{"compound": "A-site-ordered perovskite YCu3Mn4O12", "space_group": "Im-3", "system": "temperature: 300, mass of: Y, mass: 200.0", "method": "Boltzmann equation in r2SCAN+U, with Y's mass set to 200", "mean fractional linewidth ⟨Γ/ω⟩ at T = 300 K from the phonon BTE (r2SCAN+U, one element assigned a different mass) [%]": 1.67, "coherence fraction κ_C/κ_L at 300 K (r2SCAN+U, BTE, one element's mass changed) [%]": 9.42, "4ph share of the total scattering rate of heat-carrying phonons at 300 K (r2SCAN+U phonon BTE, mass substitution on one element) [%]": 4.4, "phonon mean free path at 50% cumulative lattice thermal conductivity at 300 K (BTE, r2SCAN+U, one element's mass changed) [nm]": 35.7}
{"compound": "BiNiIO6", "space_group": "No. 163", "system": "temperature: 300, mass of: Bi, mass: 45.0", "method": "Boltzmann equation in r2SCAN+U, with Bi's mass set to 45", "mean fractional linewidth ⟨Γ/ω⟩ at T = 300 K from the phonon BTE (r2SCAN+U, one element assigned a different mass) [%]": 1.71, "coherence fraction κ_C/κ_L at 300 K (r2SCAN+U, BTE, one element's mass changed) [%]": 6.76, "4ph share of the total scattering rate of heat-carrying phonons at 300 K (r2SCAN+U phonon BTE, mass substitution on one element) [%]": 4.7, "phonon mean free path at 50% cumulative lattice thermal conductivity at 300 K (BTE, r2SCAN+U, one element's mass changed) [nm]": 20.7}
{"compound": "3R-cuprous ferrite", "system": "temperature: 300, mass of: Cu, mass: 16.0", "method": "Boltzmann equation in r2SCAN+U, with Cu's mass set to 16", "mean fractional linewidth ⟨Γ/ω⟩ at T = 300 K from the phonon BTE (r2SCAN+U, one element assigned a different mass) [%]": 1.80, "coherence fraction κ_C/κ_L at 300 K (r2SCAN+U, BTE, one element's mass changed) [%]": 1.00, "4ph share of the total scattering rate of heat-carrying phonons at 300 K (r2SCAN+U phonon BTE, mass substitution on one element) [%]": 14.0, "phonon mean free path at 50% cumulative lattice thermal conductivity at 300 K (BTE, r2SCAN+U, one element's mass changed) [nm]": 117.1}
{"compound": "Fe2Al2Sb2O9", "space_group": "No. 55", "system": "temperature: 300, mass of: Sb, mass: 209.0", "method": "Boltzmann equation in r2SCAN+U, with Sb's mass set to 209", "mean fractional linewidth ⟨Γ/ω⟩ at T = 300 K from the phonon BTE (r2SCAN+U, one element assigned a different mass) [%]": 1.37, "coherence fraction κ_C/κ_L at 300 K (r2SCAN+U, BTE, one element's mass changed) [%]": 4.31, "4ph share of the total scattering rate of heat-carrying phonons at 300 K (r2SCAN+U phonon BTE, mass substitution on one element) [%]": 4.6, "phonon mean free path at 50% cumulative lattice thermal conductivity at 300 K (BTE, r2SCAN+U, one element's mass changed) [nm]": 142.4}
{"compound": "ZrV2O4", "space_group": "Cmmm", "system": "temperature: 300, mass of: Zr, mass: 47.9", "method": "Boltzmann equation in r2SCAN+U, with Zr's mass set to 47.9", "mean fractional linewidth ⟨Γ/ω⟩ at T = 300 K from the phonon BTE (r2SCAN+U, one element assigned a different mass) [%]": 1.40, "coherence fraction κ_C/κ_L at 300 K (r2SCAN+U, BTE, one element's mass changed) [%]": 1.00, "4ph share of the total scattering rate of heat-carrying phonons at 300 K (r2SCAN+U phonon BTE, mass substitution on one element) [%]": 6.0, "phonon mean free path at 50% cumulative lattice thermal conductivity at 300 K (BTE, r2SCAN+U, one element's mass changed) [nm]": 40.4}
{"compound": "MgNi4O8", "space_group": "R-3m", "system": "temperature: 300, mass of: O, mass: 48.0", "method": "Boltzmann equation in r2SCAN+U, with O's mass set to 48", "mean fractional linewidth ⟨Γ/ω⟩ at T = 300 K from the phonon BTE (r2SCAN+U, one element assigned a different mass) [%]": 0.60, "coherence fraction κ_C/κ_L at 300 K (r2SCAN+U, BTE, one element's mass changed) [%]": 1.00, "4ph share of the total scattering rate of heat-carrying phonons at 300 K (r2SCAN+U phonon BTE, mass substitution on one element) [%]": 3.0, "phonon mean free path at 50% cumulative lattice thermal conductivity at 300 K (BTE, r2SCAN+U, one element's mass changed) [nm]": 53.9}
{"compound": "Mg2FeO4", "space_group": "No. 65", "system": "temperature: 300, mass of: Fe, mass: 24.3", "method": "Boltzmann equation in r2SCAN+U, with Fe's mass set to 24.3", "mean fractional linewidth ⟨Γ/ω⟩ at T = 300 K from the phonon BTE (r2SCAN+U, one element assigned a different mass) [%]": 0.92, "coherence fraction κ_C/κ_L at 300 K (r2SCAN+U, BTE, one element's mass changed) [%]": 1.31, "4ph share of the total scattering rate of heat-carrying phonons at 300 K (r2SCAN+U phonon BTE, mass substitution on one element) [%]": 4.1, "phonon mean free path at 50% cumulative lattice thermal conductivity at 300 K (BTE, r2SCAN+U, one element's mass changed) [nm]": 22.0}
{"compound": "Mg4VO5", "space_group": "No. 87", "system": "temperature: 300, grain: 50, mass of: V, mass: 24.3", "method": "Boltzmann equation in r2SCAN+U, with V's mass set to 24.3", "mean fractional linewidth ⟨Γ/ω⟩ at T = 300 K from the phonon BTE (r2SCAN+U, one element assigned a different mass) [%]": 0.60, "coherence fraction κ_C/κ_L at 300 K (r2SCAN+U, BTE, one element's mass changed) [%]": 1.97, "4ph share of the total scattering rate of heat-carrying phonons at 300 K (r2SCAN+U phonon BTE, mass substitution on one element) [%]": 8.1, "phonon mean free path at 50% cumulative lattice thermal conductivity at 300 K (BTE, r2SCAN+U, one element's mass changed) [nm]": 57.1}